Simulation summary

crystal  symmetry  system  method  remark  result
AlBAs₂  P1, No. 1  point defect Al_B⁰ (site 1 of 3), 24 atoms per supercell  DSH  -  theoretical maximum gap around the Fermi energy 1.390 eV; theoretical energy separation between the highest filled and lowest empty states 1.390 eV
KNa₂P  Pmmn, No. 59  (100)-oriented surface, 4.9 Å thin film  HSE12  -  ionization potential 2.8 eV
W₆Mo₃Cr₃C₇N₅  P1, No. 1  -  PET-OMat-S (machine-learned potential)  -  bulk modulus B 352 GPa
Ti₂RhN  R3̄m, No. 166  -  r2SCAN+SOC  -  DOS near EF (about ±0.4 eV) 0.663 states/eV per atom
Sc₃CuAl₂  P4/mmm, No. 123  (101)-oriented surface, 6.1 Å thin film  r²SCAN  -  surface energy γ 1.5 J/m2
Ti₄VGa₅  P4/mmm, No. 123  (110)-oriented surface, 3.9 Å thin film  r²SCAN  -  magnetization M 0.6 Bohr magnetons per atom
Hf4S3Se3Te2  P1  neutral Se-on-S antisite (site 1 of 3), 24-atom cell, from the pure elements  HSE06+D3(BJ)  doubtful: it includes the strain energy of another functional's geometry  E_f 0.4 eV
Ag5InSn  C2/c  -  GGA-PBEsol  -  DOS near EF (about ±0.4 eV) 0.252 states/eV per atom
BaAg₂Ge₂  -  (100)-cut slab, ~9 Å thick, outermost Ag replaced by Cd  HSE06  doubtful  DOS near EF (about ±0.2 eV) 0.422 states/eV per atom
Ni₃CuAl₂  P4/mmm, No. 123  point defect Ni_Cu⁰, 24 atoms per supercell  r²SCAN  doubtful: the average over energy may be far from the value at the Fermi level itself, and can even change the other way  DOS near EF (about ±0.4 eV) 0.548 states/eV per atom
TaNb2Mo3  Amm2  -  r²SCAN  -  formation enthalpy -0.1 eV/atom
SrTeO4  I41/a  neutral Te vacancy, 24-atom cell, from the pure elements  PET-OMat-S (machine-learned potential)  -  E_f 11.9 eV